1. 2H delafossite YCuO2, -4.5% biaxial strain in the (0001) plane: G0W0+BSE lowest direct exciton binding energy 0.752 eV, reflectance at 589 nm 18.71 %, real refractive index (589 nm) 2.524